Calculated properties

ωB97M-V/SMD//B3LYP-D4 predicts that the intermediate in the aqueous cleavage of the Ge-N bond of Ge(OH)3-NHGeH3 (a cluster model of germanium oxynitride) by water (3 further explicit waters, in pure water, associative path; at this point: adduct) has a WBI(Ge–N_leaving) of 0.47, an IAO partial charge of the central Ge of 1.69 e and an IAO atomic charge on the departing N atom of -0.85 e. ωB97M-V/SMD//B3LYP-D4 predicts that the second transition state in the aqueous cleavage of the Ge-N bond of GeF3-NHGe(OH)3 (a cluster model of the oxidised surface of a nitride of Ge) by acid hydrolysis with H3O⁺ (3 further explicit waters, etchant at 1 mol/L, associative path; at this point: H transfer) has a WBI(Ge–N_leaving) of 0.69, an IAO partial charge of the central Ge of 1.87 e and an IAO atomic charge on the departing N atom of -1.00 e.